First-principles data

At the r2SCAN level, Nb2SrBa3O9 (P-3m1, #164) shows an electron self-trapping energy of 0.28 eV, a self-trapped electron level depth of 0.93 eV and an E_ST (electron localised on a metal or metalloid) of 0.28 eV.
According to r2SCAN+rVV10, Ta3TiO6 (R-3, #148) (remark: no self-trapped carrier was found) has an electron self-trapping energy of 0.00 eV.